Calculated properties

Calculations on substitutional P at a site 0.7 Å below the Ru(10-10) surface (P relaxes off the site) with RPBE on rescaled rev-vdW-DF2 geometries (remark: the same calculation in rev-vdW-DF2 missed its lab check on pure metals) yield an energy change on replacing one ruthenium atom with phosphorus drawn from gaseous PH3 less 3/2 H2, the removed atom going to solid ruthenium of -1.05 eV and an energy change on moving the impurity to this site from an equivalent site 4.6 Å below the surface of -1.80 eV.
With BEEF-vdW on rescaled rev-vdW-DF2 geometries, we obtain for a single Ge_Mo defect on a site 4.0 Å under the stepped (321) surface of Mo (remark: the same calculation in rev-vdW-DF2 missed its lab check on pure metals) a ΔE_sub (Ge from Ge(s), Mo to Mo(s)) of 0.16 eV.
With r²SCAN+rVV10 on rescaled rev-vdW-DF2 geometries, we obtain for Pt in place of one Cu atom in the top plane of the Cu(111) surface (remark: the same calculation in rev-vdW-DF2 missed its lab check on pure metals) a ΔE_sub (Pt from Pt(s), Cu to Cu(s)) of -0.77 eV and an energy change on moving the impurity to this site from an equivalent site 4.1 Å below the surface of -0.11 eV.
Calculations on Mg in place of one Ir atom 0.7 Å below the stepped Ir(211) surface with RPBE on rescaled rev-vdW-DF2 geometries (remark: the same calculation in rev-vdW-DF2 missed its lab check on pure metals) yield a ΔE_sub (Mg from Mg(s), Ir to Ir(s)) of -1.44 eV and an energy change on moving the impurity to this site from an equivalent site 4.6 Å below the surface of -0.95 eV.
Calculations on one W atom in Pd(111) (substitutional site, top surface layer) with rev-vdW-DF2 (remark: this method missed its lab check on pure metals) yield a ΔE_sub (W from W(s), Pd to Pd(s)) of -0.53 eV and an energy change on moving the impurity to this site from an equivalent site 4.5 Å below the surface of 0.93 eV.
Calculations on Hf in place of one Co atom 0.7 Å below the Si-terminated CoSi2(111) surface with rev-vdW-DF2 (remark: this method missed its lab check on pure metals; the thin clean slab is slightly more stable with its upper planes slid) yield an incorporation energy of Hf in place of Co with respect to crystalline Hf and ferromagnetic crystalline Co of 1.04 eV.
With rev-vdW-DF2, we obtain for N in place of one Rh atom in the top plane of the Rh(110) surface (N relaxes off the site) (remark: this method missed its lab check on pure metals; metastable, as the impurity lies lower away from the site) an energy change on replacing one rhodium atom with nitrogen drawn from gaseous NH3 less 3/2 H2, the removed atom going to solid rhodium of 1.29 eV and an energy change on moving the impurity to this site from an equivalent site 5.2 Å below the surface of -2.11 eV.
With rev-vdW-DF2, we obtain for F substituting for one Ta atom at a depth of 4.2 Å in Si-terminated TaSi2(10-12) (F relaxes off the site) (remark: this method missed its lab check on pure metals) a substitution energy ΔE_sub (F source: HF gas minus 0.5 H2, Ta sink: solid Ta) of 4.19 eV.
With BEEF-vdW on rescaled rev-vdW-DF2 geometries, we obtain for a single Cl-for-Sc substitution 4.9 Å under the mixed Al–Sc termination of Al3Sc(111) (Cl relaxes off the site) (remark: the same calculation in rev-vdW-DF2 missed its lab check on pure metals) a substitution energy ΔE_sub (Cl source: HCl gas minus 0.5 H2, Sc sink: solid Sc) of 4.44 eV.
Calculations on I in place of one Si atom 4.4 Å below the Si-terminated tetragonal WSi2(112) surface with BEEF-vdW on rescaled rev-vdW-DF2 geometries (remark: the same calculation in rev-vdW-DF2 missed its lab check on pure metals) yield a substitution energy ΔE_sub (I source: HI gas minus 0.5 H2, Si sink: solid Si) of 4.50 eV.
Calculations on B in place of one Ni atom 5.2 Å below the ferromagnetic Ni(100) surface with r²SCAN+rVV10 on rescaled rev-vdW-DF2 geometries (remark: the same calculation in rev-vdW-DF2 missed its lab check on pure metals) yield a substitution energy ΔE_sub (B source: BH3 gas minus 3/2 H2, Ni sink: bulk ferromagnetic Ni) of -0.28 eV.
Calculations on one Mg atom replacing one Si atom 0.4 Å under the Si-terminated (10-12) face of NbSi2 with RPBE on rescaled rev-vdW-DF2 geometries (remark: the same calculation in rev-vdW-DF2 missed its lab check on pure metals) yield a ΔE_sub (Mg from Mg(s), Si to Si(s)) of 0.62 eV and an energy change on moving the impurity to this site from an equivalent site 4.1 Å below the surface of -1.00 eV.